Computed values

At the DFT (PBEsol) level, Mg2V2O7 [P-1] (+1.6% uniaxial strain along [100], other dimensions held) shows a total energy per atom referenced to zero strain of 1.506 meV atom⁻¹ and a uniaxial stress (tension positive) of 2.479 GPa.
At the r2SCAN meta-GGA level, ZrTaNb2Ge2 [P4mm, tetragonal] shows a crystallographic density D_x of 9.374 g/cm³, a mean nearest-neighbour distance of 2.709 angstrom, a lattice parameter a of 3.795 angstrom, a c lattice constant of 7.420 angstrom and an average Nb-site bond length (8 nearest neighbors) of 2.721 angstrom.
At the SevenNet-0 (machine-learned potential) level, ordered PbGe1.5Si1.5 [Amm2, orthorhombic] (remark: doubtful: it relaxed to a cell whose proportions differ from the given one's by over 8%) shows a formation energy from the elements of 0.30 eV/atom.
According to r2SCAN+SOC, Pd2CuSn4 [R-3m] (at 4 GPa) has an atomic volume of 20.0 Å3/atom.
At the r2SCAN meta-GGA level, Ba3SrTa2S9 [P-3m1, trigonal] shows a conduction-band effective mass of 0.37 mₑ.
At the r2SCAN meta-GGA level, Si2CGe [Pmm2] (-1.5% uniaxial strain along [010]) shows an electronic density of states near the Fermi level (within about 0.2 eV) of 0.055 states/eV per atom and a uniaxial stress (tension positive) of -3.175 GPa.
According to DFT (PBEsol), Sc5AlN6 [P2/m] (remark: without LO-TO splitting) has a highest phonon wavenumber at q = 0 (without LO–TO splitting) of 680 cm-1.
According to HSE06 hybrid DFT, HfV2AlIn3 [Fmm2, orthorhombic] has a v_L (polycrystal) of 4.805 km/s, a v_t (polycrystal) of 2.582 km/s and a θ_D from elastic constants of 326.4 K.
At the DFT (PBEsol) level, K2CaIBr3 [Cm, monoclinic] (ε_[010] = +3%, uniaxial) shows a lowest q = 0 optical phonon frequency ν_opt (minus sign if imaginary) of 41.57 cm-1, an average ε_∞ of 3.145 and a long-wavelength refractive index n_∞ averaged over polarisation directions of 1.773.
At the DFT (PBEsol) level, Mg2Sc2MoWO8 [C2/m, monoclinic] (ε_[010] = +0.75%, uniaxial) (remark: not the ground state) shows an atomic volume of 11.4 Å3/atom.
At the r2SCAN+D3(BJ) level, Ga2AlBP4 [R3m, rhombohedral] (biaxially strained by -2.25% in the (11-20) plane) shows a calculated bandgap of 0.98 eV.
At the HISS level, Mg2HgZnS4 [P3m1, trigonal] (at p = 2 GPa) shows a calculated bandgap of 2.69 eV.
At the EAM (force field) level, Mg3Pd6AgAu2 [C2/m, monoclinic] shows an atomic volume of 16.6 Å3/atom.
At the HSE06 hybrid DFT level, MgHg2Zn2Se5 [I-4m2, tetragonal] shows a formation energy from the elements of -0.74 eV/atom.
At the HSE06 hybrid DFT level, TiNbVBi [I4/mmm, tetragonal] (biaxially strained by +1% in the (100) plane) (remark: without LO-TO splitting) shows a highest phonon wavenumber at q = 0 (without LO–TO splitting) of 254 cm-1.
According to OFR2, TaRhPt [P63/mmc] has a formation energy from the elements of -0.57 eV/atom.
At the SevenNet-0 (machine-learned potential) level, SrTiF6 [Fm-3m, cubic] shows a formation energy from the elements of -3.63 eV/atom.
At the r2SCAN meta-GGA level, rhombohedral BaTiO3 (ε_[11-20] = +1%, uniaxial) (remark: doubtful: two programs disagree under PBEsol) shows a longest Ti bond length in the first coordination shell of 2.188 angstrom.
According to BEEF-vdW, CaZnGeH [P4/nmm] (remark: doubtful: it relaxed to a cell whose proportions differ from the given one's by over 8%) has a calculated bandgap of 0.00 eV.
According to DFT (PBEsol), NbRu2Ni [P4/mmm] has an electronic density of states near the Fermi level (within about 0.2 eV) of 0.840 states/eV per atom, an average v_F of 4.254 10⁵ m/s, a modulus of rigidity (Hill average) of 137.1 GPa, a VRH Young's modulus of 352.9 GPa, an elastic constant C11 of 413.9 GPa and an elastic constant C12 of 186.9 GPa.
According to r2SCAN meta-GGA, LaAuO3 [P2_1/m, monoclinic] (remark: doubtful) has a conduction-band effective mass of 2.10 mₑ.
At the rVV10 level, HfPtSSe3 [P3m1, trigonal] (at p = 6 GPa) shows an atomic volume of 21.0 Å3/atom.
According to r2SCAN meta-GGA, BaSrMgMoO6 [F-43m, cubic] has an atomic volume of 12.8 Å3/atom.
According to r2SCAN+SOC, TiW [Fd-3m, cubic] has a formation energy from the elements of -0.01 eV/atom.
At the HSE06 hybrid DFT level, Mg3Pt2Au [P4/mmm, tetragonal] (biaxially strained by -1.5% in the (110) plane) shows a lowest q = 0 optical phonon frequency ν_opt (minus sign if imaginary) of 59.63 cm-1.
According to HSE06 hybrid DFT, Cu2TlAlSeS3 [P1] has a calculated bandgap of 1.18 eV.
At the r2SCAN meta-GGA level, AuGaSTe [Cc, monoclinic] shows a v_t (polycrystal) of 1.468 km/s and a θ_D from elastic constants of 163.6 K.
At the HSE06 hybrid DFT level, In2Ga4PBi5 [P3m1, trigonal] (remark: doubtful: the gap is so narrow that the bands may be inverted) shows a conduction-band effective mass of 0.16 mₑ.
According to HSE06 hybrid DFT, Mo2CuAl [I4/mmm, tetragonal] (fixed V2CuAl cell) has an electronic density of states near the Fermi level (within about 0.2 eV) of 0.363 states/eV per atom and an average v_F of 7.334 10⁵ m/s.
At the PET-OMat-S (machine-learned potential) level, Hf3Ta3Sn2 [R32, rhombohedral] shows a modulus of rigidity (Hill average) of 31.18 GPa, a VRH Young's modulus of 85.98 GPa, a highest Γ-point phonon frequency of the simulation cell of 200.9 cm-1, an alloy formation enthalpy from the Pm-3n parent compounds Hf3Sn and Ta3Sn of 29.14 meV atom⁻¹, a Poisson's ratio (Voigt–Reuss–Hill average) of 0.379 and a v_L (polycrystal) of 3.446 km/s.
According to SevenNet-l3i5 (machine-learned potential), Ta2WVC4 [Pmm2, orthorhombic] has a K_0 of 247 GPa.
According to r2SCAN meta-GGA, CdSc3O [Pm-3m, cubic] has an electronic density of states near the Fermi level (within about 0.2 eV) of 0.456 states/eV per atom.